DFT results

formula	symmetry	functional	volume [Å³/atom]
NbTa2Mg3N6	No. 12	PET-OMat-S (machine-learned potential)	10.6